Calculated properties

lanthanum indate (LaInO3) (P63cm), (21-30) surface, terminated by In0.5O (out of LaInO3) over a half layer of O, LaIn0.5O (out of LaInO), a half layer of O and LaInO3, from the bulk band edges by HSE06 => valence band maximum below the vacuum level 6.36 eV
anapaite (Ca2Fe(PO4)2·4H2O), (011) surface, terminated by CaH over 2 O, from the bulk band edges by r2SCAN+U => valence band maximum below the vacuum level 3.75 eV
(001) Sn5Ti3S12 surface (Pm), terminated by S over Sn and S, from the bulk band edges by r2SCAN+rVV10 => valence band maximum below the vacuum level 5.16 eV
(101) PrRbTe4 surface (P4/nbm), terminated by Te over Te, from the bulk band edges by HSE06 (remark: 4f levels left out) => valence band maximum below the vacuum level 4.37 eV
(102) Ga4MnMgSe8 surface (P-4), terminated by Se over MnGa2Se3, from the bulk band edges by HSE06 => valence band maximum below the vacuum level 6.69 eV
(010) Ta2MgS4 surface (Imm2), terminated by a half layer of Mg over 2 S, from the bulk band edges by HSE06 => valence band maximum below the vacuum level 3.98 eV
(001) Ga4GeSb2Te surface (I-42m), terminated by a half layer of Ga over GeTe, from the bulk band edges by HSE06 => valence band maximum below the vacuum level 4.66 eV
(100) tetragonal silver tantalate surface, terminated by O over AgTaO, from the bulk band edges by r2SCAN => valence band maximum below the vacuum level 6.38 eV
sinhalite (AlMgBO4), (121) surface, terminated by O (out of Mg2BO3) over a half layer of O, 3 O, Mg2BO2 (out of Mg2BO3) and Al4B2O2, from the bulk band edges by r2SCAN => valence band maximum below the vacuum level 8.22 eV
(11-20) MgLa2GeO6 surface (R-3), terminated by O over O and O, from the bulk band edges by r2SCAN => valence band maximum below the vacuum level 6.65 eV
(010) SrAlO4B surface (Pccn), terminated by O over Sr, O and B, from the bulk band edges by r2SCAN => valence band maximum below the vacuum level 6.10 eV
(001) Mg4Te3Se surface (P-4m2), terminated by a half layer of Mg over Se, from the bulk band edges by r2SCAN+rVV10 => valence band maximum below the vacuum level 7.37 eV